Computed values

[HSE] β-Ga2O3 in C2/m, F on O's site next to Fe on Ga's site, charge 0, spin 2, on the O site with 3 Ga at a mean 1.91 Å and the Ga site with 6 O at a mean 2.00 Å, about C1 symmetry, nucleus: Fe with 5 O at 1.98 to 2.19 Å and 1 F at 2.26 Å, part of the defect and with the most spin (remark: transition-metal guests' couplings missed their lab check; the orbital term is left out, and may be large): isotropic hyperfine constant a of iron-57 = -19.5 MHz, anisotropic ⁵⁷Fe hyperfine coupling constant b (A∥ = a + 2b) = 5.90 MHz